First-principles data

TaWV₂S₈ (Pmm2)
functional: PBEsol+DMFT
largest lasting moment of a d shell in the paramagnet: 0.868 μB
largest instantaneous moment of a d shell: 1.942 μB

ScCrAs₂ (R3̄m)
functional: PBEsol+DMFT
largest lasting moment of a d shell in the paramagnet: 2.969 μB
largest instantaneous moment of a d shell: 3.255 μB